Computed values

RPBE predicts that Mg at the Σ7 (321)/[-111] symmetric tilt GB in bcc Mo (Γ = 1/0.93 atoms/nm²) (remark: the same calculation in r2SCAN missed its lab check) has a solute segregation energy to the lowest-energy site from a substitutional site in bulk Mo (negative if bound) of -0.51 eV.